Formula, Case, Functional, Remark, Binding energy offset of the gallium 2p3/2 photoemission peak from the substrate's own peak [eV]
non-crystalline InGaZnO4 carrying 6.9 OH per nm² of surface, "surface Ga atom (bonded to 5 O; 4.4 Å below the adsorbate-free surface's top heavy atom) beside intact adsorbed MgCp2, surface coverage 0.86 nm⁻²", PBEsol ΔSCF on r2SCAN+rVV10 geometries, "its lab check passed, but had no case like this; one small patch, and a learned potential made the glass; the surface is metastable, as it has a lower form; partly dissociated, with a bond stretched by over 18%; a bond of the surface opens", 0.25